Computed values

- breaking of the silicon-silicon bond in Si(OH)F2-SiH3 (a molecular model of silicon) by the F⁻ ion in water, microsolvated by 3 extra waters, 1 mol/L etchant, associative route, not the most favorable path found: ωB97M-V/C-PCM//B3LYP-D4 (remark: this method missed its lab check) Δ‡G at 25 °C (greatest increase from the reactants or any preceding local minimum) 70.6 kJ/mol